When a Ga atom (bonded to 5 O; 2.73 Å from the defect) at interstitial H (charge -1; as a hydroxyl; nearest metals Zn at 2.2 Å, Zn at 2.5 Å, Ga at 2.5 Å, Ga at 2.7 Å and Ga at 2.7 Å) in amorphous Ga-Zn-O with Ga:Zn = 2:1 is calculated with r²SCAN (remark: such values missed their lab check; a learned potential made the glass; the structure isn't a minimum in HSE06; metals trap two of the electrons; includes a lasting rearrangement of the glass), the ⁷¹Ga NMR quadrupolar coupling parameter C_Q is -17.3 MHz and the asymmetry parameter η of the electric field gradient tensor is 0.55.

We ran LAK on r2SCAN geometries on a Ga atom (bonded to 4 O at 1.81 to 1.86 Å) in amorphous In-Ga-O with In:Ga = 1:2 (pristine, quenched model 7) (remark: such values missed their lab check; a learned potential made the glass; the sign means little, as η is near 1) and found that its ⁷¹Ga NMR quadrupolar coupling parameter C_Q is 11.5 MHz.

When a Ga atom (bonded to 4 O at 1.84 to 1.89 Å) in a-Ga2O3 (pristine, quenched model 8) is calculated with r2SCAN with semicore states (remark: such values missed their lab check; a learned potential made the glass), the ⁷¹Ga NMR quadrupolar coupling parameter C_Q is 10.7 MHz.

We ran HSE06 on r2SCAN geometries on a Ga atom (bonded to 4 O; 2.74 Å from the defect) at interstitial H (charge -1; as H on metal; nearest metals Ga at 1.7 Å, Ga at 1.8 Å, Ga at 2.7 Å, Ga at 2.9 Å and Zn at 3.2 Å) in In-Ga-Zn oxide (amorphous, 1:4:1 metal atomic ratio) (remark: such values missed their lab check; a learned potential made the glass; usually not the lowest form at this charge) and found that its ⁷¹Ga NMR quadrupolar coupling parameter C_Q is 19.9 MHz.